Calculated properties

At the PBEsol level, ordered Sr0.75Ca0.25Ag2 (C2, monoclinic) (at 0.5 GPa) shows a density of states within about 0.4 eV of the Fermi level of 0.388 states/eV per atom.

At the PET-OMAD-S (machine-learned potential) level, MgSn2ZnTe4 (Pmm2, orthorhombic) (remark: without LO-TO splitting) shows a top optical phonon of 255 cm-1.